DFT results

Within HSE06 with spin-orbit coupling, cubic double perovskite lead magnesium tungstate is found to have an E_g,dir − E_g (HSE06+SOC) of 0.00 eV and an E_g(HSE06) − E_g(HSE06+SOC) of 0.10 eV.
SiGeO4 zeolite TON with 12 bridging CF2 groups was studied in PBE-D4, where its bulk modulus K equals 31.3 GPa, its static permittivity equals 4.41 and its magnitude of the H2O adsorption energy equals 20.9 kJ mol⁻¹.